InAu2Zr3 [P4/mmm, #123], uniaxial strain ∥ [001]: -1% / LDA / atomic volume: 19.3 A^3/atom
MoW4TaAs6 [P3m1, #156] / PET-MAD-S 1.6 (machine-learned potential) / elastic constant C11: 134.1 GPa / elastic constant C12: 157.8 GPa / elastic constant C13: 50.62 GPa / elastic constant C33: 573.7 GPa / elastic constant C44: 14.50 GPa
Sn4MgS2Te3 [I4/mmm, #139] / r2SCAN / heat of formation: -0.41 eV per atom
In4Ag4Se5S3 [P1, #1], ε_biax = +2% in the (001) plane, all other strains zero / r2SCAN / elastic strain energy: 7.320 meV/atom / average in-plane stress (σ_xx + σ_yy)/2 (tensile > 0): 2.163 GPa
HgNiC6N6 [Fm-3m, #225], in the NiZnC6N6 lattice / r2SCAN / calculated smallest valence-to-conduction band gap at the same k-point: 2.767 eV
CuPtK5O2 [P4/mmm, #123], in the K5PtAuO2 lattice / r2SCAN / bulk modulus: 26 GPa
BiCd2AcO6 [R3, #146], (0001)-plane biaxial strain: -2.4% / HSE06 / effective mass of electrons: 0.30 m_e
SnHgCu2Te4 [Ama2, #40] / r2SCAN / heat of formation: -0.18 eV per atom
MnTiCl6 [R-3] / PBEsol+SOC / magnetization M: 0.62 Bohr magnetons per atom
FePdAs [P4/nmm] / PET-OMat-S (machine-learned potential) / modulus of rigidity (Hill average): 18.22 GPa / E_Hill: 52.53 GPa / elastic constant C11: 204.6 GPa / elastic constant C12: 93.12 GPa / elastic constant C13: 131.7 GPa / elastic constant C33: 267.9 GPa
Cd2CaP2 [P-3m1, #164], (0001)-plane biaxial strain: +2% / PBEsol / out-of-plane strain ε_⊥ for the (0001) orientation: -1.369 %
CoLaGe [P4/nmm, #129], (001)-plane biaxial strain: -1.5% / LDA / calculated band gap: 0.00 eV